Calculated properties

Compound, Space group, Case, Theory, Remark, "Activation energy for Si-vacancy-mediated diffusion at equilibrium under Nb-rich conditions, referenced to the most stable site [eV]", "Equilibrium activation energy for diffusion by the Si vacancy mechanism, relative to its most stable site (Si-rich limit) [eV]"
NbSi2 (niobium disilicide), P6_222, "Pt in solid solution, chemical-potential range limited by precipitation of the pure elements or by vacancies forming spontaneously, without other compounds as competing phases", RPBE on r²SCAN geometries, the same calculation in r2SCAN missed its lab check, 2.03, 3.46